compound & symmetry & case & theory & remark & formation energy [eV] \\
\hline
Ir$_3$Ge & I4/mcm, tetragonal & neutral vacant germanium site, Ir-rich environment, 32 atoms per supercell & r²SCAN+D3(BJ)-ATM & - & 2.83 \\
Ta$_6$Nb & R$\bar{3}$, rhombohedral & neutral niobium-on-tantalum antisite defect, Ta-rich environment, 35 atoms per supercell & GGA-PBEsol & doubtful: the reference from which the result counts may be unsound & -0.06 \\
SrMg$_3$Cu & P2$_1$/m, monoclinic & neutral vacant strontium site, pure-element reservoirs, 60-atom supercell & GGA-PBEsol & - & 1.92 \\
Sc$_2$TiZnN & P4/mmm, tetragonal & neutral hydrogen interstitial defect, pure-element reservoirs, 30-atom supercell & SevenNet-l3i5 (machine-learned potential) & - & -0.37 \\